Calculated properties

r2SCAN meta-GGA run on CaGe2Bi2 (P-3, trigonal) finished: D_calc = 6.74 g cm⁻³, E_hull (compound itself excluded from the hull) = 74 meV atom⁻¹, energy of cohesion = 3.18 eV atom⁻¹, DOS(EF) = 0.09 per eV per atom
r2SCAN meta-GGA run on Ti2MnIr (Fm-3m, cubic) finished: D_calc = 10.22 g cm⁻³, E_hull (compound itself excluded from the hull) = -97 meV atom⁻¹, energy of cohesion = 5.61 eV atom⁻¹, DOS(EF) = 0.20 per eV per atom
r²SCAN+U run on Mg11Mn7V6O24 (P-4m2, tetragonal) finished: D_calc = 4.63 g cm⁻³, E_hull (compound itself excluded from the hull) = 52 meV atom⁻¹
r2SCAN meta-GGA run on Na2CoAlO4 (Imma, orthorhombic) finished: D_calc = 4.45 g cm⁻³, E_hull (compound itself excluded from the hull) = 78 meV atom⁻¹, energy of cohesion = 4.85 eV atom⁻¹
r2SCAN meta-GGA run on Ta2Mn (I4/mmm) finished: D_calc = 14.89 g cm⁻³, energy of cohesion = 6.45 eV atom⁻¹, DOS(EF) = 0.351 per eV per atom
r²SCAN+rVV10 run on Mn2CrSbS6 (Cm) finished: D_calc = 3.91 g cm⁻³, energy of cohesion = 3.96 eV atom⁻¹, DOS(EF) = 0.044 per eV per atom
r2SCAN meta-GGA run on Cs3Li2Al3TiF18 (R3m) finished: D_calc = 3.29 g cm⁻³, E_hull (compound itself excluded from the hull) = 26 meV atom⁻¹, energy of cohesion = 4.94 eV atom⁻¹
r²SCAN+rVV10 run on NiCuAuSe (Immm), no spin finished: D_calc = 11.15 g cm⁻³, energy of cohesion = 4.03 eV atom⁻¹, DOS(EF) = 0.435 per eV per atom
r²SCAN+rVV10 run on HfGeAs2 (P21/m, monoclinic) finished: D_calc = 8.52 g cm⁻³, E_hull (compound itself excluded from the hull) = 49 meV atom⁻¹, energy of cohesion = 4.83 eV atom⁻¹, DOS(EF) = 0.08 per eV per atom
r2SCAN meta-GGA run on CoNiGe (Pnma, orthorhombic) finished: D_calc = 9.07 g cm⁻³, E_hull (compound itself excluded from the hull) = 43 meV atom⁻¹, energy of cohesion = 4.55 eV atom⁻¹, DOS(EF) = 0.47 per eV per atom
r2SCAN meta-GGA run on YPO4 (Cmcm, orthorhombic) finished: D_calc = 3.81 g cm⁻³, E_hull (compound itself excluded from the hull) = 102 meV atom⁻¹, energy of cohesion = 6.34 eV atom⁻¹; vs experiment: YPO4 (xenotime, I41/amd): density 4.25 g/cm³
r2SCAN meta-GGA run on NiCuSi2 (P-42m, tetragonal) finished: D_calc = 5.89 g cm⁻³, E_hull (compound itself excluded from the hull) = 21 meV atom⁻¹, energy of cohesion = 4.73 eV atom⁻¹, DOS(EF) = 0.26 per eV per atom
r2SCAN meta-GGA run on AlPO4 (P32, trigonal) finished: D_calc = 2.51 g cm⁻³, E_hull (compound itself excluded from the hull) = 229 meV atom⁻¹, energy of cohesion = 5.69 eV atom⁻¹; vs experiment: AlPO4 (trigonal, P3121): density 2.56 g/cm³ (single crystal, 298 K)
r2SCAN meta-GGA run on InTaO (R-3m, rhombohedral) finished: D_calc = 8.86 g cm⁻³, E_hull (compound itself excluded from the hull) = 135 meV atom⁻¹, energy of cohesion = 5.72 eV atom⁻¹, DOS(EF) = 0.48 per eV per atom
r²SCAN+rVV10 run on TiTeF8 (Pbca, orthorhombic) finished: D_calc = 3.91 g cm⁻³, E_hull (compound itself excluded from the hull) = 3 meV atom⁻¹, energy of cohesion = 4.41 eV atom⁻¹
r2SCAN meta-GGA run on NbWCo2 (P4/nmm, tetragonal) finished: D_calc = 11.66 g cm⁻³, E_hull (compound itself excluded from the hull) = 70 meV atom⁻¹, energy of cohesion = 5.96 eV atom⁻¹, DOS(EF) = 0.48 per eV per atom